Simulation summary

1. Ti2Sn3 (space group Cmce): r2SCAN, with faces that a learned potential relaxed and DFT didn't formation energy of a 5 nm particle, from slabs that a learned potential relaxed and DFT didn't -0.084 eV per atom